Ruddlesden–Popper NaSmTiO4 (P4/nmm, #129) was studied in DFT (r2SCAN), where its D_calc equals 5.35 g cm⁻³ and its ΔE vs. competing phases equals 9 meV per atom. α-NbO2 was studied in DFT (r2SCAN), where its D_calc equals 5.88 g cm⁻³, its ΔE vs. competing phases equals -20 meV per atom and its cohesive energy equals 6.83 eV/atom. Measurements on NbO2 (I41/a) find a density of 5.9 g/cm³ (tetragonal, theoretical density) and a cohesive energy of 6.9272 eV per atom (tetragonal, 0 K). monoclinic HgBr (C2/m, #12) was studied in optB86b-vdW, where its D_calc equals 7.43 g cm⁻³. Experiment gives HgBr (I4/mmm) a density of 7.51 g/cm³. tetragonal KNbSiO5 (P41, #76) was studied in DFT (LDA), where its D_calc equals 3.42 g cm⁻³. Within DFT (r2SCAN), tetragonal CaMg2Ag4 (I4/mmm, #139) is found to have a D_calc of 6.08 g cm⁻³, a ΔE vs. competing phases of 15 meV per atom, a cohesive energy of 2.65 eV/atom and a N(E_F) of 0.37 per eV per atom. orthorhombic SnOsS (Pmn21, #31) was studied in DFT (r2SCAN), where its D_calc equals 10.34 g cm⁻³, its ΔE vs. competing phases equals 110 meV per atom and its cohesive energy equals 4.99 eV/atom. Within r2SCAN+rVV10, tetragonal BaSb2Te4 (P4/mmm, #123) is found to have a D_calc of 6.11 g cm⁻³, a cohesive energy of 2.95 eV/atom and a N(E_F) of 0.428 per eV per atom. Within DFT (r2SCAN), cubic Li2MgPd (Fm-3m, #225) is found to have a D_calc of 3.95 g cm⁻³, a ΔE vs. competing phases of 74 meV per atom, a cohesive energy of 2.53 eV/atom and a N(E_F) of 0.35 per eV per atom. hexagonal RbSe (P-62m, #189) was studied in r2SCAN+rVV10, where its D_calc equals 3.58 g cm⁻³, its ΔE vs. competing phases equals 14 meV per atom and its cohesive energy equals 2.87 eV/atom. Within r2SCAN+rVV10, Rb2HfBr6 (P63mc) is found to have a D_calc of 4.69 g cm⁻³, a ΔE vs. competing phases of 8 meV per atom and a cohesive energy of 3.77 eV/atom. Within optB86b-vdW, LuTiO3Cl (C2/m) is found to have a D_calc of 5.88 g cm⁻³ and a ΔE vs. competing phases of -9 meV per atom. Within DFT (r2SCAN), hexagonal CaAuBi (P-62m, #189) is found to have a D_calc of 9.48 g cm⁻³, a cohesive energy of 3.28 eV/atom and a N(E_F) of 0.195 per eV per atom. orthorhombic Ca2Au2Bi (Cmmm, #65) was studied in DFT (r2SCAN), where its D_calc equals 8.96 g cm⁻³, its ΔE vs. competing phases equals 6 meV per atom, its cohesive energy equals 3.51 eV/atom and its N(E_F) equals 0.24 per eV per atom. Within r2SCAN+rVV10, orthorhombic Ra2SrBr6 (Immm, #71) is found to have a D_calc of 4.97 g cm⁻³, a ΔE vs. competing phases of 36 meV per atom and a cohesive energy of 4.03 eV/atom. Within DFT (r2SCAN), cubic ordered Hf0.5Ti0.5Re (Fm-3m, #225) is found to have a D_calc of 15.38 g cm⁻³, a cohesive energy of 6.88 eV/atom and a N(E_F) of 0.68 per eV per atom. Within DFT (r2SCAN), Zn7Nb2N8 (F-43m) is found to have a D_calc of 6.09 g cm⁻³, a ΔE vs. competing phases of 45 meV per atom and a cohesive energy of 4.02 eV/atom.